Calculations on Hf3GaN2 [P6_3/mmc] with r2SCANh yield a net magnetization of 0.0 Bohr magnetons per atom. With r2SCAN, we obtain for Al2ZnSe2S2 [C2] a net magnetization of 0.0 Bohr magnetons per atom. Calculations on Mn5Li2F12 [P2_1/c] with r2SCAN+U yield a net magnetization of 0.0 Bohr magnetons per atom. Calculations on RuMnBa2O6 [C2/m] with HSE06 yield a net magnetization of 0.0 Bohr magnetons per atom. With r2SCAN, we obtain for stannite CdCu2GeSe4 [I-42m] a net magnetization of 0.0 Bohr magnetons per atom. With HSEsol, we obtain for BiTlS2 [R-3m] a net magnetization of 0.0 Bohr magnetons per atom. With r2SCAN, we obtain for Ga2Sc5O2 [Imma] a net magnetization of 0.0 Bohr magnetons per atom. With r2SCAN, we obtain for NiMg6O8 [Fm-3m] a net magnetization of 0.0 Bohr magnetons per atom. With r2SCAN+rVV10, we obtain for Ti3Ge [I-4] (remark: the magnetic order is undecided) a net magnetization of 0.0 Bohr magnetons per atom. With r2SCAN+rVV10, we obtain for MgCl2 [Im-3m] a net magnetization of 0.0 Bohr magnetons per atom. With r2SCAN, we obtain for Sc2Al [P63/mmc] a net magnetization of 0.3 Bohr magnetons per atom. With HSE06+D3, we obtain for SnGa4Sb2Te [I-4] a net magnetization of 0.0 Bohr magnetons per atom. With r2SCAN, we obtain for TcSn11Sr4O16 [Pm] (remark: the magnetic order is undecided) a net magnetization of 0.1 Bohr magnetons per atom. Calculations on ZrHf4C5 [I4/m] with r2SCAN yield a net magnetization of 0.0 Bohr magnetons per atom. Calculations on MgHf15Si16 [Cm] with r2SCAN yield a net magnetization of 0.0 Bohr magnetons per atom. Calculations on Al9Ni2Y3 [Immm] with r2SCAN yield a net magnetization of 0.0 Bohr magnetons per atom. With r2SCAN+U, we obtain for NbMnCa2O6 [P-1] a net magnetization of 0.0 Bohr magnetons per atom. Calculations on PbRh2Ba2 [Immm] with r2SCAN yield a net magnetization of 0.0 Bohr magnetons per atom. Calculations on Cu4S3I [Pmn2_1] with r2SCAN+rVV10 yield a net magnetization of 0.0 Bohr magnetons per atom. Calculations on K2N3Br [P4/mbm] with HSE06 yield a net magnetization of 0.0 Bohr magnetons per atom. Calculations on Sc4Se3S2 [C2/m] with r2SCAN yield a net magnetization of 0.0 Bohr magnetons per atom. Calculations on TiSi [Fm-3m] with r2SCAN yield a net magnetization of 0.0 Bohr magnetons per atom. With HSEsol, we obtain for Mg7Cd8BeSe8S8 [Cm] a net magnetization of 0.0 Bohr magnetons per atom. With r2SCAN+rVV10, we obtain for HfPbO3 [Amm2] a net magnetization of 0.0 Bohr magnetons per atom.